Simulation summary

1. SrGaNbO5 (C2/c): PBEsol reciprocal of the direction-averaged inverse hole effective mass 2.578 m0, optical transition energy (median) 7.014 eV
2. ZrSc5Fe4Cu2 (I4/mmm): SevenNet-0 (machine-learned potential) E_form -0.26 eV atom⁻¹
3. NbCuAl (I4mm, #107), (100) surface plane, 4.3 Å film: PBEsol surface energy 2.28 J/m2
4. La₂Rh₄ZnGe₃ (C222, #21), substitutional tin on the germanium site (Sn_Ge) (4-fold site), 1 in 9: MS-PBEl (remark: doubtful: it includes the strain energy of another functional's geometry) energy of substitution 0.22 eV
5. SrPbHf2O6 (Imm2), neutral O vacancy (site 2 of 3), 30-atom cell, from the pure elements: PBEsol formation energy E_f 5.88 eV
6. gray tin (Sn), substitutional iron (Fe_Sn), 6.25% Fe: HSE06 mean density of states in a window of roughly ±0.4 eV centred on E_F 0.192 states/eV per atom, total spin moment m_s of the cell 3.992 μ_B, maximum site-projected spin moment 3.675 μ_B
7. ZrTi₃Ge₂ (I4mm, #107), neutral missing zirconium atom (v_Zr), 30-atom cell: WC mean density of states in a window of roughly ±0.4 eV centred on E_F 1.062 states/eV per atom
8. Ni₂Si (Pnma, #62), substitutional copper on the nickel site (Cu_Ni) (site 1 of 2), 1 in 16: PBEsol mean density of states in a window of roughly ±0.4 eV centred on E_F 0.417 states/eV per atom
9. Sc5BiTe4 (C2/m), P substituting for Te (site 1 of 2), 1 in 12: r2SCAN energy of substitution -1.65 eV
10. Mg₃Y₂Au₄ (P-3m1, #164), (0001) surface plane, 9.5 Å film: r2SCAN surface energy 0.75 J/m2
11. WPd₄, (001)-cut slab, about 8 Å thick, with Pt for the outermost Pd: r2SCAN mean density of states in a window of roughly ±0.2 eV centred on E_F 0.833 states/eV per atom
12. Ta₂NbWS₈ (P3m1, #156): r²SCAN+rVV10 lattice parameter a 3.288 Å, lattice constant c 24.72 Å
13. AgBC₄N₄ (P-43m, #215), substitutional zinc on the silver site (Zn_Ag), 25% Zn: HSE06 calculated largest eigenvalue gap in the neighborhood of the Fermi level 5.247 eV, calculated energy gap between occupied and unoccupied states 0.105 eV, total spin moment m_s of the cell 1 μ_B, maximum site-projected spin moment 0.053 μ_B
14. BaAuZn2Ga (I4mm): PBEsol mean density of states in a window of roughly ±0.4 eV centred on E_F 0.494 states/eV per atom
15. Zn4P6N12S (I-43m), Sn substituting for P, 1 in 12: LAK calculated largest eigenvalue gap in the neighborhood of the Fermi level 4.486 eV, calculated energy gap between occupied and unoccupied states 0.000 eV
16. Ti₅VAlC₃ (R3m, #160), neutral vanadium interstitial, 40-atom cell: PBEsol (remark: doubtful) maximum site-projected spin moment 0.992 μ_B
17. CaAuPb₂ (P4/nmm, #129): HISS calculated band-gap energy 0.00 eV
18. Cd2ZnSSe2 (Cmc21), (110) surface, 12.4 Å film: HSE06 surface energy 0.72 J/m2
19. Y₂Co₃Ge (P6₃/mmc, #194), neutral cobalt-on-germanium antisite (Co_Ge), 36-atom cell, from the pure elements: PBEsol (remark: doubtful: the cells may be in different spin or electronic states, so their differences needn't come from the stated change) formation energy E_f 1.76 eV
20. V2WSi6 (C222): PBEsol mean density of states in a window of roughly ±0.4 eV centred on E_F 0.417 states/eV per atom
21. NiCu₃Ag₃Zn (Amm2, #38): r2SCAN E_form 0.10 eV atom⁻¹
22. Mg2La3In (C2/m), Tl substituting for In, 1 in 4: r²SCAN+SOC (remark: doubtful: it includes the strain energy of another functional's geometry) energy of substitution 0.12 eV
23. In₂Al₂P₃As (P3m1, #156), neutral missing indium atom (v_In) (site 2 of 2), 32-atom cell, from the pure elements: PBEsol (remark: doubtful) formation energy E_f 3.82 eV
24. MgCdSSe (P3m1, #156): PBEsol volume per atom 25.4 A^3/atom